Computed values

| formula | case | theory | remark | core-level Zn 2p binding-energy shift (relative to its element's mean in the defect-free film) [eV] |
|---|---|---|---|---|
| amorphous InZnO_x (In/Zn = 1/2) | Zn atom (with a share of the trapped electrons; neighbours O at 1.90, 1.94 and 1.99 Å; nearest metal In at 2.54 Å; 2.31 Å from the defect) at interstitial H (charge -1; as a hydroxyl; nearest metals Zn at 2.3 Å, Zn at 2.5 Å, In at 2.6 Å, In at 2.6 Å and In at 2.8 Å) | HSE06 ΔSCF on r²SCAN geometries | not checked against measurements; a learned potential made the glass; it may ionize in a larger cell; metals trap two of the electrons, and in HSE06 such forms are almost never as stable as charge +1; includes a lasting rearrangement of the glass; without the cell's charged background, about 0.2 eV higher per unit of positive charge | -0.59 |
| amorphous In-Zn oxide (In:Zn = 2:1) | Zn atom (neighbours O at 1.88, 1.91, 2.03 and 2.17 Å; nearest metal In at 3.05 Å; 3.6 Å from the defect) at an O vacancy (charge +2; the missing O was bonded to 3 In; nearest metals In at 2.1 Å, In at 2.5 Å, In at 2.8 Å, Zn at 3.0 Å and Zn at 3.3 Å) | LAK ΔSCF on r²SCAN geometries | not checked against measurements; a learned potential made the glass; includes a lasting rearrangement of the glass; without the cell's charged background, about 0.2 eV higher per unit of positive charge | 0.06 |